formula  space group  system  functional  volume [Å³ per atom]
PdCu<sub>3</sub>Sc<sub>4</sub>  Cmmm  -  r²SCAN  17.3
Y6Cu6InGe2  C2/m  at 5 GPa  PBEsol  18.5